Simulation summary

According to r²SCAN ΔSCF, the Rhᵢ defect in α-gallium mononitride (charge +3, atom: Rh with 6 N at 2.15 to 2.21 Å and 6 Ga at 2.32 to 2.76 Å, part of the defect) (remark: such values missed their lab check, which had only other elements) has an initial-state component of the Rh 3d XPS chemical shift, referenced to the rhodium interstitial in the -1 charge state of 5.51 eV.